When a Ga atom (bonded to 5 O; 3.75 Å from the defect) at interstitial H (charge -1; as H on metal; nearest metals Ga at 1.5 Å, In at 2.3 Å, Ga at 3.4 Å, Ga at 3.7 Å and Zn at 3.8 Å) in amorphous multicomponent oxide with In, Ga and Zn cations in a mole ratio of 3:2:1 is calculated with r²SCAN (remark: such values missed their lab check; a learned potential made the glass; usually not the lowest form at this charge; includes a lasting rearrangement of the glass), the ⁷¹Ga C_Q is 13.4 MHz and the asymmetry parameter η of the electric field gradient tensor is 0.82. We ran r²SCAN on Mo self-diffusion along the coincidence interface of Mo(110) with Ti(0001) (commensurate 15:14 supercell, rotated 0.4°, with Ti strained 1.4%/-0.6%) (remark: this method missed its lab check; an idealized interface; may depend on the cell's width; metastable, as the host can rebuild around the defect; the interface's composition is only metastable; not relaxed in its magnetic state) and found that its Mo self-interstitial formation energy is -0.82 eV. We ran binary-encounter-Bethe (BEB) theory on G0W0 levels//ωB97X-D3(BJ) on gaseous SiMe2(OMe) (name: methoxodimethylsilicon) (remark: not checked against measurements) and found that its total EI cross section (8 eV) is 0.0704 Å², its total EI cross section (10 eV) is 0.382 Å², its total EI cross section (12 eV) is 0.827 Å², its total EI cross section (15 eV) is 2.15 Å², its total EI cross section (20 eV) is 5.48 Å² and its total EI cross section (30 eV) is 10.2 Å². We ran transition-state theory on HSE06-D3(BJ)//r2SCAN+rVV10 on the reaction O-H* + TiCl4 → O-TiCl3* + HCl (first ligand exchange) on chlorinated α-Al2O3 (0001) surface with 5.1 terminal Cl and 5.1 bridging OH per nm² (1.37 nm² supercell) (remark: r2SCAN+rVV10 missed its lab check on barriers) and found that its log10 of the first-order rate constant in s⁻¹ for barrier crossing from the adsorbed state at 300 °C is -2.5 and its log10 of the first-order rate constant in s⁻¹ for barrier crossing from the adsorbed state at 400 °C is -0.1. We ran r2SCAN ΔSCF on the complex formed by a substitutional scandium impurity at the gallium site and a substitutional scandium impurity at the gallium site (ScGa–ScGa) in GaN (gallium(III) nitride) (charge 0, atom: Sc with 4 N at 2.05 to 2.07 Å, part of the defect) (remark: such values missed their lab check, which had only other elements) and found that its Sc 2p core-level shift with respect to Sc_Ga in the 0 charge state is -0.04 eV, its initial-state component of the Sc 2p XPS chemical shift, referenced to scandium substituting for gallium in the 0 charge state is -0.03 eV and its final-state component of the Sc 2p CLS (vs. Sc_Ga with q = 0) is -0.01 eV. We ran r2SCAN+rVV10 on Ca/W-codoped ZrO2 in the antipolar Pbca phase, 6.25 cation% Ca and 6.25 cation% W (cell and ions relaxed to zero stress, single Zr28Ca2W2O64 SQS cell) and found that its cell volume per cation is 33.70 Å³. We ran rev-vdW-DF2//r2SCAN+rVV10 on the reaction PbH* + F* → Pb vacancy + PbHF(g) at a top Pb atom (originally bonded to 7 F) on PbF2(111) in the β phase (1.35 nm² surface cell) (remark: not checked against measurements; may include a rearrangement of the surface; the vacancy's form may be peculiar to r2SCAN+rVV10) and found that its etch product desorption energy is 2.33 eV. When a substitutional sodium impurity at the tantalum site (NaTa) in Ta2N (ditantalum nitride) [P-31m, #162] (Δμ_i ≤ 0 and vacancy E_f ≥ 0 as the only bounds on the rich limits, no limits from other compounds) is calculated with optB86b-vdW on r2SCAN geometries (remark: not checked against measurements), the solution energy of Na under Ta-rich conditions, relative to bulk Na is 2.41 eV and the solution energy of Na under N-rich conditions, relative to bulk Na is 0.86 eV. We ran optB88-vdW//rev-vdW-DF2 on AlCl3 adsorbed on Al-terminated θ-CuAl2(001) precovered with 2.2 Me-amd per nm² (1.83 nm² cell, Me-amd: N,N'-dimethylacetamidinate) (remark: the same calculation in rev-vdW-DF2 missed its lab check on clean surfaces; the layer has a lower arrangement that the search missed) and found that its E_ads (negative if bound) is -2.47 eV. We ran LAK on r2SCAN geometries on an O atom (bonded to 1 In and 2 Ga; 3.79 Å from the defect) at interstitial H (charge -1; as H on metal; nearest metals Zn at 1.6 Å, Ga at 1.8 Å, In at 3.1 Å, In at 3.3 Å and In at 3.3 Å) in amorphous In-Ga-Zn oxide (In:Ga:Zn = 3:1:1) (remark: such values missed their lab check; a learned potential made the glass; usually not the lowest form at this charge) and found that its nuclear quadrupole coupling constant C_Q of ¹⁷O is 4.42 MHz. When a near-interface Si dangling bond with two Si and one Ge back-bonds in the HfO2/SiO2/Si-strained Si0.75Ge0.25(001) stack (0.4 Å into the Si0.75Ge0.25 from interface 1, the upper (001) face of Si0.75Ge0.25 against SiO2, total charge 0, reaction: Si• + HCl → Si-Cl + H) is calculated with r2SCAN + transition-state theory with a kT/h prefactor (remark: one path at one site in one model; the released atom ends up bonded, not free; an end point may not be fully relaxed; not checked against measurements), the log10(k_f/s⁻¹) with zero-point energy correction at 125 °C is -1.5 and the log10(k_f/s⁻¹) with zero-point energy correction at 400 °C is 4.6. When the reaction O-Ti(OMe)3* + H2O → O-Ti(OH)(OMe)2* + MeOH (co-reactant's ligand exchange; following O-H* + Ti(OMe)4 → O-Ti(OMe)3* + MeOH; the grafted Ti is bonded to one O and one OH of the surface) on α-cristobalite SiO2(101) with a single-silanol density of 4.9 nm⁻² (1.63 nm² supercell) is calculated with transition-state theory on HSE06-D3(BJ)//r2SCAN+rVV10 with a CCSD(T) cluster correction (remark: r2SCAN+rVV10 missed its lab check on barriers; the products lie above the transition state), the log10(r/s⁻¹) per free site from the gas at 1 Torr and 200 °C is 4.5, the log10(r/s⁻¹) per free site from the gas at 1 Torr and 300 °C is 4.0, the log10(r/s⁻¹) per free site from the gas at 1 Torr and 400 °C is 3.6, the log10 of the first-order rate constant in s⁻¹ for barrier crossing from the adsorbed state at 100 °C is 7.3, the log10 of the first-order rate constant in s⁻¹ for barrier crossing from the adsorbed state at 200 °C is 8.3 and the log10 of the first-order rate constant in s⁻¹ for barrier crossing from the adsorbed state at 300 °C is 8.9. When Si2Cl6* → 2 SiCl3* over Si-terminated TaSi2(10-12) bearing 2.6 N(CH3)2 per nm² (surface cell area 1.53 nm²) is calculated with RPBE//rev-vdW-DF2 (remark: a lower path, on which other bonds change too, may exist; only an estimate, as no saddle converged; the reactant is unbound in this method, so this means little), the intrinsic activation energy of the surface step, from the adsorbed reactant is 1.95 eV. When an isolated [100] wire in vacuum, 0.81 nm in diameter, of IrSi (iridium monosilicide) [Pnma, #62] (20 atoms per unit cell, composition Ir10Si10) is calculated with PBEsol on rescaled r2SCAN geometries (remark: this method missed its lab check on elements' work functions; partly reconstructed from the ideal cut; counted from a Fermi level inside its gap), the work function is 4.86 eV. When a substitutional calcium impurity at the tin site (CaSn) in rutile stannic oxide (net magnetization 2 μB (q = +2), 3 μB (q = +1), metastable geometry for q = +2) is calculated with HSE06 (remark: may be a broken-symmetry spin state; the spin is unsure; one charge would lose its carrier to a band; from an extrapolated curve; such values missed their lab check), the energy released on relaxing charge state +2 from the equilibrium geometry of charge state +1 to its own is 1.05 eV and the electron–phonon coupling strength (Huang–Rhys factor) in charge state +2, from the geometry of charge state +1 is 33. When a substitutional zinc impurity at the lanthanum site (ZnLa) in hexagonal lanthana (charge 0, spin 1/2, about Cs symmetry, nucleus: Zn with 4 O at 2.00 to 2.11 Å, part of the defect, 3.33 Å from the atom with the most spin) is calculated with HSE06 (remark: a lower, rearranged state exists), the C_Q(⁶⁷Zn) is 24.0 MHz, the η_Q is 0.16, the spin-up minus spin-down electron count in the atom's Voronoi cell is -0.003 electrons, the N_s↑ − N_s↓ in the atom's PAW sphere is -0.001 electrons, the PAW-sphere p spin population of the atom is -0.001 electrons and the N_d↑ − N_d↓ in the atom's PAW sphere is 0.001 electrons.